Calculated properties

Tc substituting for Hf in monoclinic hafnium dioxide [P2$_{1}$/c] (spin-polarized, total moment 2 μB at charge state +1 and 3 μB at charge state 0) was studied in HSE06 (remark: the host also self-traps holes; such values missed their lab check), where its free-to-bound emission linewidth at 0 K (hole capture in charge state 0) equals 0.47 eV.